At the r2SCAN with HSE06 band edges level, the Li interstitial (Li_i) in B4C (Cm, no. 8) (chemical potentials referenced to the elemental phases) (remark: a lower state may be missing; not checked against measurements) shows a formation energy with Fermi level in mid gap of 0.73 eV and a most stable charge with Fermi level in mid gap of 1 e.